Task: estimate the transition-state theory on r2SCAN+rVV10 result for bis(ethylcyclopentadienyl)ruthenium adsorbed on a full inhibitor layer of (dimethylamino)trimethylsilane (bound by SiMe3(NMe2) → SiC5H14N* + ½ H2; 2.0 per nm²) on bare W(110) (1.48 nm² cell) (remark: not checked against measurements; with estimated vibrations).
Answer: Arrhenius activation energy of molecular desorption (250 °C) 0.54 eV, log10 of the prefactor of molecular desorption in s⁻¹ (250 °C) 18.2, log10 of the rate constant of molecular desorption in s⁻¹ (150 °C) 11.8 and log10 of the rate constant of molecular desorption in s⁻¹ (250 °C) 13.0

Task: estimate the r²SCAN result for an In atom (bonded to 5 O at 2.05 to 2.27 Å) in amorphous InGaZnO4 (defect-free, quenched sample 6) (remark: such values missed their lab check, which had only other elements; a learned potential made the glass; the sign means little, as η is near 1).
Answer: quadrupole coupling C_Q of ¹¹⁵In -209 MHz and field-gradient asymmetry η 0.94

Q: What does PBE0-D3(BJ) on r2SCAN+rVV10 geometries give for the reaction Al-O + HBr → Al-Br + H-O of one molecule with one Al-O bond in Al2O3 (amorphous) (reaction at one typical 1.91 Å bond, where the attacked Al has 5 O ligands and the departing O binds 4 Al at 91°, 92° and 156° to that bond) (remark: the same calculation in r2SCAN+rVV10 missed its lab check on reaction energies; a learned potential made the glass; other bonds change too; the search is unsure in glasses with a metal; the molecule falls apart with no barrier; the attacked bond doesn't fully break)?
A: The reaction energy (from the free gas and the empty glass, negative if favourable) is 2.65 eV.

Task: estimate the ωB97M-V/SMD//B3LYP-D4 result for the fourth transition state in the aqueous cleavage of the Si-O bond of SiF3-OSi(OH)2F (a cluster model of SiO2) by HF2⁻ (3 further explicit waters, etchant at 1 mol/L, associative path; at this point: Si-O breaks).
Answer: Si-O Wiberg bond order (bond to the leaving group) 0.05, intrinsic atomic orbital charge on the central Si 2.08 e and intrinsic atomic orbital charge on the leaving O -0.93 e

Task: estimate the PBEsol ΔSCF on r2SCAN+rVV10 geometries result for a surface O atom (bonded to 2 Hf, and to Al of the adsorbate; accepting an H bond from O; 0.6 Å below the adsorbate-free surface's top heavy atom) beside intact adsorbed AlEt3 on hydroxylated monoclinic HfO2(-111), with 2.3 terminal OH and 2.3 bridging OH per nm² (coverage 0.76 per nm²) (remark: its lab check passed, but had no case like this; a bond of the surface opens).
Answer: core-level O 1s binding energy (from the vacuum level of the adsorbate-free surface, calibrated to one measured line) 535.43 eV and core-level O 1s binding-energy shift (relative to the substrate's own line) 0.08 eV

Task: estimate the r2SCAN+rVV10 result for the band of the Zn-S stretch of SH bonded to Zn (2 modes per cell) on ZnS(110) (B3 structure) with a partially dissociated H2S layer (1:1 with surface Zn, one-third present as SH + H) (1.2 nm² supercell).
Answer: harmonic wavenumber (intensity-weighted mean) 304 cm-1 and harmonic wavenumber with D in place of H 299 cm-1

Task: estimate the HSE06 result for interstitial H near the interface of Si3N4 on Si(001) (1.5 Å into the amorphous Si3N4 from interface 1, bonded to 1 N at charge +1, bonded to 1 Si at charge -1) (remark: one site in one model).
Answer: net spin moment (charge state -1) 0.00 μB, length of the H atom's shortest bond, to Si (charge state -1) 1.517 Å and intrinsic atomic orbital (IAO) charge of the H atom (charge state -1) -0.22 e

Task: estimate the rev-vdW-DF2 on r2SCAN+rVV10 geometries result for one H2 molecule on free-standing monolayer h-BN with a divacancy (remark: r2SCAN+rVV10 missed its lab check on the few such cases measured; bonds of the sheet break open; one such state, which may not be the lowest).
Answer: energy relative to the free gas (dissociated and chemisorbed) -3.60 eV

Q: What does r2SCAN+rVV10 give for the reaction O-H* + Ru(EtCp)2 → O-Ru(EtCp)* + EtCpH (Ru(EtCp)2 = bis(ethylcyclopentadienyl)ruthenium) on wurtzite-type CoO(0001) surface with a bridging OH coverage of 5.7 nm⁻² (model of the native oxide of Co) (1.40 nm² surface unit cell) (remark: this method missed its lab check on barriers)?
A: The activation barrier (from the adsorbed state) is 1.88 eV and the transition-state energy (relative to the separated reactants) is 0.83 eV.

Task: estimate the PBEsol on r2SCAN geometries result for interstitial Ru in amorphous Ti47N33O20 (starting positions at the largest voids, after relaxation, mean over sites) (remark: not checked against measurements; a learned potential made the glass).
Answer: solution energy (against bulk Ru) 1.48 eV

Q: What does harmonic transition-state theory on optB88-vdW//rev-vdW-DF2 give for the reaction CN* → C* + N* on Al/Rh-terminated RhAl(110) (remark: the same calculation in rev-vdW-DF2 missed its lab check on barriers)?
A: The log10 of the forward rate constant in s⁻¹ (200 °C) is -15.5, the log10 of the forward rate constant in s⁻¹ (300 °C) is -10.7, the log10 of the forward rate constant in s⁻¹ (400 °C) is -7.3 and the log10 of the backward rate constant in s⁻¹ (300 °C, per site at unit coverages) is 2.2.

Q: What does optB88-vdW//rev-vdW-DF2 give for tmeda adsorbed on Si-terminated CoSi2(111) (tmeda: tetramethylethylenediamine) (remark: the same calculation in rev-vdW-DF2 missed its lab check on binding energies)?
A: The harmonic free energy of adsorption at 10 Pa (200 °C) is -0.14 eV, the harmonic free energy of adsorption at 10 Pa (300 °C) is 0.16 eV and the harmonic free energy of adsorption at 10 Pa (400 °C) is 0.46 eV.

Task: estimate the rev-vdW-DF2 result for CH2CN(CH2)CH2 adsorbed on Si-terminated NiSi2(111).
Answer: shortest bond from adsorbate C to surface Si 1.93 Å, C-C bond length within the adsorbate 1.34 Å and C-N bond length within the adsorbate 1.44 Å

Task: estimate the r²SCAN result for hydrogen in an interstitial position next to vanadium replacing silicon in 4H-SiC (4H polytype, charge 0, Cs symmetry, local vibrational mode: the 2nd highest of 3, a bend or wag of H across its bond to C).
Answer: harmonic wavenumber 1324 cm-1, harmonic wavenumber (D in place of the defect's H) 1003 cm-1 and harmonic wavenumber (¹³C in place of ¹²C at a C 1.11 Å from the defect's H) 1320 cm-1

Task: estimate the r²SCAN result for ruthenium in an interstitial position (Ru_i) in ferroelectric LiTaO3.
Answer: distance from the Ru atom to its nearest neighbour, O (charge 0) 2.06 Å

Task: estimate the detailed balance with unit sticking on RPBE//rev-vdW-DF2 result for adsorbed Al(CH3)2F on Al-terminated Al3Ta(110) (remark: the same calculation in rev-vdW-DF2 missed its lab check on binding energies).
Answer: log10 of the desorption rate constant in s⁻¹ (200 °C) 10.9, log10 of the desorption rate constant in s⁻¹ (300 °C) 12.2 and log10 of the desorption rate constant in s⁻¹ (400 °C) 13.0